Calculations on TaRuCoAl in P4mm, no. 99 with RPA@r²SCAN (remark: doubtful: it includes the strain energy of another functional's geometry) yield a formation energy from the elements of -0.46 eV per atom. With mBEEF, we obtain for HfTiSi in P$\bar{6}$2m, no. 189 a formation energy from the elements of -0.72 eV per atom.